{"compound": "monoclinic HfO2(-111), initially bare, with O replaced by 2 Cl at 3.1 per nm²", "system": "recoil ejection of HfCl from the surface, outward-normal kick to the whole HfCl group incl. shared ligands, 4 Hf-O, 1 Hf-Cl and 1 Cl-Hf bonds to the surface, Hf 2.33 Å below the highest atom, 1.31 nm² cell, 0 K", "method": "PBEsol on r2SCAN geometries", "remark": "not checked against measurements", "frozen-atom removal energy (to take neutral HfCl far away with every atom frozen) [eV]": 19.75}